Calculated properties

Calculations on C1 Se2 Ta1 V1 [P3m1, #156] ((11-20) plane strained biaxially by -0.75%) with r²SCAN+D3(BJ) (remark: without LO-TO splitting) yield a highest Γ-point phonon frequency of 600 cm^-1.

Calculations on Al2S3 [Pbcn] (on the lattice of Ga2S3) with HSE06 yield a theoretical minimum direct band gap of 3.682 eV. Experimentally, unstrained Al2S3 (α, P61) has a band gap of 4.1 eV (300 K).

Calculations on Sc2ZrN3 [Immm] (-0.5% uniaxial strain along [010]) with SevenNet-l3i5 (machine-learned potential) yield a volume per atom of 11.7 Å3/atom.

Calculations on Ir2 La1 Zr2 [I4/mmm, #139] (keeping the LaTa2Ir2 lattice) with PBEsol yield a resistivity ρ at 300 K of 29.4 uOhm cm.